DFT results

[HSE] Co₂GaGe (Fm3̄m), (110) face, film 6.1 angstroms in thickness: density of states within about 0.2 eV of the Fermi level = 0.233 states/eV per atom, spin polarisation near the Fermi level = -5.65 %, largest spin moment on one atom = 1.472 μB
[DFT-LDA] Cd3O2Cl2 (P21/c), (001) surface, 11.9 Å film: calculated band gap = 1.4 eV
[HSE] Ta (Im3̄m), Re on a lattice site, 1-in-32 replacement (remark: doubtful: it includes the strain energy of another functional's geometry): substitution energy = -1.3 eV
[GGA-PBEsol] MgPb₂Sn₂S₅ (R3m) (remark: without LO-TO splitting): highest zone-center phonon = 272 cm⁻¹
[GGA-PBEsol] LaTl₅S₄ (C2/m): transverse speed of sound in a polycrystal = 1.266 km/s, elastic Debye temperature = 136.7 K
[GGA-PBEsol] SrCoZnP (P4/nmm), (101) face, film 10.6 angstroms in thickness: mean distance to the nearest neighbour = 2.438 Å, distance between the film's outermost nuclei = 9.598 Å, shortest distance between two atoms = 2.088 Å
[r²SCAN] Mg₂AsSb₃ (Cmc2₁): volume = 33 Å³ per atom
[GGA-PBEsol] Pt₄Mg₅Ga (C2/m): formation energy = -0.7 eV per atom
[GGA-PBEsol] LaRhP (I41md), Sr substituting for La, 1 in 10: substitution energy = 1.1 eV
[GGA-PBEsol] Na2Li2SrP2 (R-3m), (11-20) surface, 8.8 Å film: electron affinity = 2.6 eV
[r²SCAN] SrRuO₃ (I4/mcm): density of states within about 0.4 eV of the Fermi level = 0.284 states/eV per atom, spin polarisation near the Fermi level = -78.21 %, largest spin moment on one atom = 1.249 μB; vs lab value: SrRuO3 (perovskite, Pnma): ordered moment 1.4 μB (for Ru, neutron diffraction)
[r²SCAN] Ga2PSb (P1), Cd substituting for Ga (site 4 of 6), 1 in 12: lattice constant a = 4.094 Å, lattice constant b = 7.166 Å, lattice constant c = 10.85 Å, mean distance from the doped site to its 4 nearest neighbours = 2.614 Å, change in volume per atom = 1.469 %